| compound | symmetry | functional | softest optical mode frequency at q = 0 (negative if unstable) [cm⁻¹] |
|---|---|---|---|
| SnInCaH | #156 | HISS | 84.86 |